First-principles data

adsorbate-free Mo (110) facet, surface Mo atom (bonded to H and 10 Mo; level with the adsorbate-free surface's top heavy atom; one of 2 alike) beside reacted H2 (split into 2 × H (on Mo)), coverage 0.89 per nm²; r2SCAN+rVV10 (remark: other products may be lower); r(Mo-H): 1.93 Å; shortest Mo-Mo bond distance: 2.65 Å; maximum Mo–Mo bond length: 3.16 Å